DFT results

Task: estimate the r²SCAN on PBEsol geometries result for randomly placed Re atoms on Al sites in Al₆Re (Cmcm, orthorhombic) (defect-to-lattice-site ratio 6.1:100, corresponding to 7% of the aluminum positions) (remark: the perfect host distorts too; many defects may have changed form on relaxing).
Answer: N(E_F) 0.29 states/(eV atom)

Q: What does rev-vdW-DF2//r²SCAN+rVV10 give for the etch reaction CuCl2(s) + THF(g) → CuCl2(THF)(g) of crystalline CuCl₂ (C2/m) (remark: only r2SCAN+rVV10 has a lab check's verdict)?
A: The energy change of the overall reaction per etched atom is 0.88 eV.

Task: estimate the HSE06 ΔSCF on r²SCAN+rVV10 geometries result for a surface O atom (bonded to Si; accepting an H bond from N, accepting an H bond from O; 0.4 Å below the adsorbate-free surface's top heavy atom) beside reacted HNEtMe (turned into C3H10N (with H from the slab, with no bond to the surface)) on amorphous SiO2 with 4.1 OH per nm² (coverage 0.69 per nm²) (remark: its lab check passed, but had no case like this; one small patch, and a learned potential made the glass; the surface is metastable, as it has a lower form; other products may be lower).
Answer: E_B(O 1s) (adsorbate-free surface E_vac = 0, calibrated to one experimental line) 535.88 eV and E_B(O 1s) − E_B(substrate O 1s) -2.29 eV

Task: estimate the rev-vdW-DF2 on r²SCAN+rVV10 geometries result for one Kr atom in amorphous HfSiO4 (at one cell's bottleneck, in a ring of 4 Hf, 2 Si and 6 O atoms, centred 2.04 Å from the nearest atom of the undisturbed glass, closest contact Kr to O 2.67 Å) (remark: not checked against measurements; a learned potential made the glass; the top is approximate, as no saddle converged).
Answer: E_a for permeation (highest transition state on the easiest route through the glass vs. the free gas) 2.06 eV and E_TS − E_min for diffusion (TS: highest point of the easiest path through the glass, min: lowest-energy site) 2.40 eV

Q: What does r²SCAN give for an O atom (neighbours Ga at 1.97 Å (which has 5 O), Ga at 2.07 Å (4 O), Zn at 2.14 Å (4 O), In at 2.14 Å (4 O); 2.35 Å from the defect) with the most spin in its sphere at an O vacancy (charge +1; the missing O was bonded to 1 In, 1 Ga and 1 Zn; nearest metals Ga at 1.7 Å, Zn at 1.9 Å, In at 2.1 Å, Zn at 3.3 Å and In at 3.4 Å) in amorphous oxide with a metal composition of In:Ga:Zn = 2:1:2 (remark: a learned potential made the glass; this form is never the stable one in HSE06)?
A: The s-channel spin population in the atom's projector augmented-wave sphere is 0.011 electrons and the p-projected spin density integrated over the atomic PAW sphere is 0.077 electrons.

Task: estimate the rev-vdW-DF2 result for RuH₂(PF₃)₂* → RuH₂(PF₃)* + PF₃* on Ru(0001) (remark: this method puts whole depositions too far uphill; a ligand is bound by another atom than usual).
Answer: energy change of the surface reaction, each species adsorbed on its own -0.01 eV

Task: estimate the r²SCAN+rVV10 result for Ca-doped tetragonal (P42/nmc) HfO₂ with Ca on 3.12% of cation sites and compensating vacancies on 1.56% of O sites (on a (111) polar-phase template at +1% epitaxial strain, in its own energetically favored orientation, one Hf₃₁CaO₆₃ quasirandom configuration) (remark: this method missed its lab check; the tetragonal cell is distorted, and is tetragonal only on average).
Answer: direction-averaged clamped-strain static permittivity 27.0, static ε^S_33 in the film frame, fourfold axis at ~55° to the film normal 25.6, lowest principal clamped static permittivity ε^S 20.1, intermediate principal static dielectric constant (strain-clamped) 28.8 and greatest principal value of the static relative permittivity tensor at zero strain change 32.1

Task: estimate the HSE06 on r²SCAN geometries result for an In atom (bonded to 6 O; 3.42 Å from the defect) at interstitial H (charge -1; as H on metal; nearest metals Ga at 1.6 Å, In at 2.2 Å, Zn at 3.2 Å, Zn at 3.3 Å and Zn at 3.3 Å) in amorphous oxide with a metal composition of In:Ga:Zn = 3:1:2 (remark: such values missed their lab check, which had only other elements; a learned potential made the glass; usually not the lowest form at this charge).
Answer: indium-115 quadrupolar coupling C_Q -192 MHz